At the PBEsol on HSE06 geometries level, chlorine replacing carbon adjacent to a carbon-site vacancy in 4H-SiC (#186) (4H polytype, charge +2, spin 1/2, on the quasi-cubic site of C and the quasi-cubic site of C, about C1 symmetry, nucleus: C with 4 Si at 1.87 to 2.04 Å, 3.41 Å from the atom with the most spin) shows an A_iso(¹³C) of 36.9 MHz, a ¹³C anisotropic hyperfine parameter b (A∥ = a + 2b) of 3.93 MHz and a spin-up minus spin-down electron count in the atom's Voronoi cell of 0.045 electrons.